Calculated properties

With PBEsol on r2SCAN geometries, we obtain for vacancy-assisted vanadium migration in hexagonal NbB2 (niobium diboride) [P6/mmm] (Nb-site substitutional–vacancy pair, vacancy also on the Nb site) a local magnetic moment on V in the most stable configuration of 0 μB.